First-principles data

Ca3Pd7P2 (Cmmm)
functional: DFT-r2SCAN
400–700 nm absorption cross section per volume of a sphere in water in the small-particle limit: 22 μm²/μm³
700–1350 nm absorption cross section per volume of a sphere in water in the small-particle limit: 6.8 μm²/μm³

V$_2$CeRb$_3$O$_8$ (P$\bar{3}$m1)
functional: r2SCAN+U
ΔH$_f$: -2.71 eV per atom